Calculated properties

* alpha-antimony telluride, N at an interstitial site (Nᵢ): r2SCAN+rVV10 distance from the N atom to its nearest neighbour, Te (charge -1) 2.07 Å, distance from the N atom to its nearest neighbour, Sb (charge -3) 2.09 Å